Simulation summary

## Er₂Ir₂In [P4/mbm]
r²SCAN results
density: 13.36 g/cm³
energy above competing phases: 89 meV/atom
states at Fermi level: 0.43 per eV per atom

## NbN [Fm-3m]
r²SCAN results
density: 8.27 g/cm³
energy above competing phases: 231 meV/atom
cohesive energy: 6.72 eV/atom
states at Fermi level: 0.43 per eV per atom
expt.: density 8.47 g/cm³ (cubic, 298 K), cohesive energy 7.405 eV per atom (NaCl type)